r²SCAN+rVV10 predicts that Be2Zn2CdS5 (P21) has a net spin moment of 0.00 μB/atom.
r2SCAN meta-GGA gives Be16Cu4Pt3Ge (I-42m) a crystallographic density D_x of 7.73 g/cm^3, an E_hull (compound itself excluded from the hull) of 52 meV/atom, a crystal binding energy relative to isolated atoms of 4.37 eV/atom and a D(E_F) of 0.13 per eV per atom.
r²SCAN+U gives La5Bi3O12 (P212121) a net spin moment of 0.00 μB/atom.
r2SCAN meta-GGA predicts that Ga2CuCoY2 (Pmc21) has a crystallographic density D_x of 6.55 g/cm^3, an E_hull (compound itself excluded from the hull) of 37 meV/atom, a crystal binding energy relative to isolated atoms of 4.26 eV/atom and a D(E_F) of 0.60 per eV per atom.
r2SCAN meta-GGA gives a CaSr2Li4Si2N6(010) slab (Cm) a surface formation energy of 0.95 J/m².
r2SCAN meta-GGA gives ReLiO4 (I41cd) a mean surface energy of the equilibrium morphology of 0.25 J/m², a Wulff area ratio A_{hkl}/A_total for the dominant form of 50 %, a degree of flatness of the equilibrium particle shape of 1 and a formation energy of a 5 nm nanoparticle of -1.967 eV/atom.
r²SCAN+rVV10 predicts that InCs7As8S16 (P1) has a formation energy from the elements of -0.74 eV/atom.
DD-r²SCANH with spin-orbit coupling gives CdSnSe2 (Pnma) a calculated energy gap of 2.33 eV.
r2SCAN meta-GGA gives TaS2Cl2 (P-1) a crystallographic density D_x of 4.51 g/cm^3, an E_hull (compound itself excluded from the hull) of 31 meV/atom and a crystal binding energy relative to isolated atoms of 4.48 eV/atom.
r2SCAN meta-GGA predicts that Ta2TiMgN4 (P-3m1) (remark: the magnetic order is undecided) has a net spin moment of 0.01 μB/atom.
GGA-PBEsol gives Ni2BaB2 (I4/mmm) a formation energy from the elements of -0.18 eV/atom.
HSE06 hybrid DFT gives (CO2)5(BCl3) (P1) a calculated E_g (direct) of 6.62 eV.
r2SCAN meta-GGA predicts that the (102) surface of YWC2 (Pnma) has a surface formation energy of 1.92 J/m².
r2SCAN meta-GGA gives the (10-13) surface of Be3TaN3 (P63/mmc) (remark: may be polar) a surface formation energy of 2.11 J/m².
r2SCAN meta-GGA gives ScCoSb (F-43m) a formation energy from the elements of -0.62 eV/atom.
band alignment in G0W0 (on r²SCAN's bands) gives a MoCaS4(001) slab (C2/m) an ionisation energy of the most stable surface (G₀W₀) of 7.53 eV and an EA (G0W0) of 5.14 eV.
r²SCAN+U gives VTaZn2La4O12 (P-1) a formation energy from the elements of -3.19 eV/atom.
r2SCAN meta-GGA gives Sc2N (I4/m) a volume per atom of 17.3 Å3/atom.
GGA-PBEsol gives Cs3Pt2Se4 (C2/c) a modulus of rigidity (G) of 8 GPa and a tensile modulus of 20 GPa.
r2SCAN meta-GGA gives BeCN2 (Pbcm) a calculated E_g (direct) of 2.83 eV.
r²SCAN+U gives Mg4Fe8S7O32SeF8 (P1) a modulus of rigidity (G) of 36 GPa and a tensile modulus of 93 GPa.
HSE06 hybrid DFT predicts that Zr2GeAsS4 (P-3m1) (without spin polarization) has a volume per atom of 25.9 Å3/atom.
r2SCAN meta-GGA predicts that ScLu4Gd3H8O8 (P1) has a modulus of rigidity (G) of 46 GPa and a tensile modulus of 119 GPa.
r²SCAN+rVV10 predicts that a SnPtGe2As4(112) slab (I-42m) has a surface formation energy of 0.57 J/m².